First-principles data

Y6BeI12 [R-3]; DFT (PBEsol); formation energy -1.2 eV per atom